Simulation summary

r2SCAN+U shifted to the HSE06 gap predicts that BaNi2F8 (C2, monoclinic) has an absorption threshold for vertical transitions at α = 1 μm⁻¹ of 2.99 eV, a calculated onset energy in excess of the band gap Eg of 0.10 eV, an absorption threshold for vertical transitions at α = 10 μm⁻¹ of 3.02 eV, a 589 nm absorption coefficient due to k-conserving transitions of 0.00 per μm and a limiting efficiency of a 0.5-micrometre-thick solar cell based on the direct absorption spectrum of 4.5 %.